Computed values

Q: What does r²SCAN give for PdSn4Y2 (space group Amm2)?
A: The average volume per atom is 25.0 A^3/atom.

Q: What does r²SCAN give for Y2Pt6Sn (space group C2/m)?
A: The average volume per atom is 18.9 A^3/atom.

Task: estimate the r²SCAN result for CaCu2O4 (space group Pbcm).
Answer: average volume per atom 11.4 A^3/atom

Task: estimate the r²SCAN+rVV10 result for C28H38Br2Cu2N2P2PtS2 (space group P-1).
Answer: average volume per atom 10.8 A^3/atom

Task: estimate the r²SCAN result for SrAl2Si2O8 (space group P-3c1).
Answer: average volume per atom 13.7 A^3/atom

Task: estimate the r²SCAN+U result for CaUGe2O7 (space group C2).
Answer: average volume per atom 14.6 A^3/atom

Q: What does r²SCAN give for F5LiNaTl (space group C2/c)?
A: The average volume per atom is 14.3 A^3/atom.

Q: What does r²SCAN give for GaSr4Zn (space group P-1)?
A: The average volume per atom is 38.7 A^3/atom.

Task: estimate the r²SCAN+rVV10 result for La4PtTe3 (space group Cmmm).
Answer: average volume per atom 32.5 A^3/atom

Q: What does r²SCAN give for Co3Sn7 (space group Im-3m)?
A: The average volume per atom is 19.3 A^3/atom.

Q: What does r²SCAN give for AsCaCdH (space group R-3m)?
A: The average volume per atom is 20.1 A^3/atom.

Task: estimate the r²SCAN+rVV10 result for Rb2NaPaS4 (space group P2/m).
Answer: average volume per atom 27.6 A^3/atom

Q: What does r²SCAN give for CaMnFeSi2 (space group I-4m2)?
A: The average volume per atom is 16.4 A^3/atom.

Q: What does r²SCAN+rVV10 give for HS4Tl (space group P-1)?
A: The average volume per atom is 24.0 A^3/atom.

Q: What does r²SCAN give for Ag2AuZn8 (space group C2/m)?
A: The average volume per atom is 16.1 A^3/atom.

Q: What does r²SCAN+rVV10 give for CrInTe3 (space group P2_1/m)?
A: The average volume per atom is 29.2 A^3/atom.

Q: What does r²SCAN+rVV10 give for AuSrTe3V (space group P2_1/m)?
A: The average volume per atom is 27.2 A^3/atom.

Q: What does r²SCAN+U give for Ag2MgMnCl6 (space group R3)?
A: The average volume per atom is 22.1 A^3/atom.

Q: What does r²SCAN give for Y2Pt3Al5 (space group Cmc21)?
A: The average volume per atom is 18.0 A^3/atom.

Task: estimate the r²SCAN+rVV10 result for RbTlAgI3 (space group P21/m).
Answer: average volume per atom 42.2 A^3/atom

Q: What does r²SCAN give for LaCuAg (space group C2/m)?
A: The average volume per atom is 22.0 A^3/atom.

Q: What does r²SCAN give for Ru3Sc4Sn (space group R-3m)?
A: The average volume per atom is 17.6 A^3/atom.

Task: estimate the r²SCAN result for Cs2Mo4O13 (space group P-1).
Answer: average volume per atom 17.2 A^3/atom

Task: estimate the r²SCAN+rVV10 result for Bi5La6Se (space group C2/m).
Answer: average volume per atom 35.0 A^3/atom

Q: What does r²SCAN give for CrP2W (space group Imm2)?
A: The average volume per atom is 13.8 A^3/atom.

Q: What does r²SCAN give for CuGa2NiPd4 (space group P4/mmm)?
A: The average volume per atom is 13.6 A^3/atom.

Q: What does r²SCAN+rVV10 give for Cl6EuFr2Li (space group Fm-3m)?
A: The average volume per atom is 29.2 A^3/atom.

Task: estimate the r²SCAN result for Ir5Mo4Nb (space group P4/mmm).
Answer: average volume per atom 15.0 A^3/atom

Q: What does r²SCAN+rVV10 give for C16H14ClNO4 (space group P-1)?
A: The average volume per atom is 9.7 A^3/atom.

Q: What does r²SCAN give for Li2Mg2PdPtSn2 (space group P-4m2)?
A: The average volume per atom is 16.8 A^3/atom.

Q: What does r²SCAN+rVV10 give for GaI4Sc (space group C2/m)?
A: The average volume per atom is 37.1 A^3/atom.

Q: What does r²SCAN give for Bi3GaHf2 (space group P-4m2)?
A: The average volume per atom is 24.1 A^3/atom.